When SiF$_3$* → SiF$_2$* + F* on the Mo/Si-terminated (110) surface of tetragonal MoSi$_2$ is calculated with rev-vdW-DF2, the F-Si distance in the transition state (breaking bond) is 2.81 Å, the magnitude of the transition state's imaginary frequency (rigid slab) is 43 cm-1, the net Bader charge on the adsorbate in the transition state is -0.89 e and the zero-point correction to the forward barrier is -0.03 eV.